{"formula": "trigonal Ta2C (tantalum hemicarbide)", "sg": "No. 164", "case": "vacancy-assisted Fe migration, Ta-site substitutional–vacancy pair, vacancy also on the Ta site", "xc": "PBEsol on r²SCAN geometries", "remark": "the same calculation in r2SCAN missed its lab check", "Ea for diffusion at constant cv [eV]": 2.30}
{"formula": "orthorhombic ZrSi2 (zirconium disilicide)", "sg": "No. 63", "case": "vacancy-assisted Cd migration, Si-site substitution with a V_Si partner, c < a < b setting", "xc": "optB86b-vdW on r²SCAN geometries", "remark": "the same calculation in r2SCAN missed its lab check", "Ea for diffusion at constant cv [eV]": 1.20}
{"formula": "cubic HfC (hafnium carbide)", "sg": "No. 225", "case": "vacancy-assisted Zr migration, Hf-site substitutional–vacancy pair, vacancy also on the Hf site", "xc": "optB86b-vdW on r²SCAN geometries", "remark": "the same calculation in r2SCAN missed its lab check; a lower path may be missing", "Ea for diffusion at constant cv [eV]": 4.76}
{"formula": "cubic RuTi", "sg": "No. 221", "case": "vacancy-assisted Rh migration, Ru-site substitutional–vacancy pair, vacancy also on the Ru site", "xc": "optB86b-vdW on r²SCAN geometries", "remark": "the same calculation in r2SCAN missed its lab check; an upper bound", "Ea for diffusion at constant cv [eV]": 3.98}
{"formula": "NbN", "sg": "P-6m2", "case": "Os migration by the vacancy mechanism, on N's site, paired with a vacancy of N", "xc": "r²SCAN", "remark": "this method missed its lab check; may not be converged with the cell's size", "Ea for diffusion at constant cv [eV]": 1.45}
{"formula": "hexagonal Ta2AlC", "sg": "No. 194", "case": "vacancy-assisted Mo migration, Al-site substitutional–vacancy pair, vacancy also on the Al site", "xc": "r²SCAN", "remark": "this method missed its lab check", "Ea for diffusion at constant cv [eV]": 1.44}
{"formula": "hexagonal MoC (molybdenum monocarbide)", "sg": "No. 187", "case": "vacancy-assisted Mn migration, C-site substitutional–vacancy pair, vacancy also on the C site", "xc": "PBEsol on r²SCAN geometries", "remark": "the same calculation in r2SCAN missed its lab check", "Ea for diffusion at constant cv [eV]": 2.14}
{"formula": "AuAl2", "sg": "Fm-3m", "case": "Cr migration by the vacancy mechanism, on Al's site, paired with a vacancy of Al", "xc": "optB86b-vdW on r²SCAN geometries", "remark": "the same calculation in r2SCAN missed its lab check", "Ea for diffusion at constant cv [eV]": 0.99}
{"formula": "TiC", "sg": "Fm-3m", "case": "Na migration by the vacancy mechanism, on Ti's site, paired with a vacancy of Ti", "xc": "r²SCAN", "remark": "this method missed its lab check; a lower path may be missing", "Ea for diffusion at constant cv [eV]": 2.41}
{"formula": "cubic OsAl", "sg": "No. 221", "case": "vacancy-assisted Ru migration, Al-site substitutional–vacancy pair, vacancy also on the Al site", "xc": "r²SCAN", "remark": "this method missed its lab check; an upper bound", "Ea for diffusion at constant cv [eV]": 3.93}
{"formula": "tetragonal IrO2 (iridium oxide)", "sg": "No. 136", "case": "vacancy-assisted Os migration, Ir-site substitutional–vacancy pair, vacancy also on the Ir site", "xc": "RPBE on r²SCAN geometries", "remark": "the same calculation in r2SCAN missed its lab check", "Ea for diffusion at constant cv [eV]": 4.03}
{"formula": "ScAl", "sg": "Pm-3m", "case": "Au migration by the vacancy mechanism, on Sc's site, paired with a vacancy of Sc", "xc": "r²SCAN", "remark": "this method missed its lab check; the whole cell distorts, so it may depend on the cell's size; an upper bound", "Ea for diffusion at constant cv [eV]": 1.12}
{"formula": "Ni2Si", "sg": "Pnma", "case": "Sn migration by the vacancy mechanism, on Ni's site, paired with a vacancy of Ni, axes b < a < c", "xc": "optB86b-vdW on r²SCAN geometries", "remark": "the same calculation in r2SCAN missed its lab check; an upper bound", "Ea for diffusion at constant cv [eV]": 0.85}
{"formula": "hexagonal Ti2AlC", "sg": "No. 194", "case": "vacancy-assisted La migration, Al-site substitutional–vacancy pair, vacancy also on the Al site", "xc": "PBEsol on r²SCAN geometries", "remark": "the same calculation in r2SCAN missed its lab check", "Ea for diffusion at constant cv [eV]": 0.34}
{"formula": "trigonal W2C (ditungsten carbide)", "sg": "No. 162", "case": "vacancy-assisted Pt migration, W-site substitutional–vacancy pair, vacancy also on the W site", "xc": "RPBE on r²SCAN geometries", "remark": "the same calculation in r2SCAN missed its lab check", "Ea for diffusion at constant cv [eV]": 2.59}
{"formula": "tetragonal TiTaN2", "sg": "No. 141", "case": "vacancy-assisted Zn migration, ordered compound, not a random alloy, X_N–V_N pair (X = migrating atom)", "xc": "optB86b-vdW on r²SCAN geometries", "remark": "the same calculation in r2SCAN missed its lab check", "Ea for diffusion at constant cv [eV]": 2.09}
{"formula": "cubic RuSi (ruthenium monosilicide)", "sg": "No. 221", "case": "vacancy-assisted Mn migration, Si-site substitutional–vacancy pair, vacancy also on the Si site", "xc": "PBEsol on r²SCAN geometries", "remark": "the same calculation in r2SCAN missed its lab check; may not be converged with the cell's size", "Ea for diffusion at constant cv [eV]": 3.36}
{"formula": "cubic RhAl (rhodium aluminide)", "sg": "No. 221", "case": "vacancy-assisted Y migration, Al-site substitutional–vacancy pair, vacancy also on the Al site", "xc": "RPBE on r²SCAN geometries", "remark": "the same calculation in r2SCAN missed its lab check; an upper bound", "Ea for diffusion at constant cv [eV]": 1.70}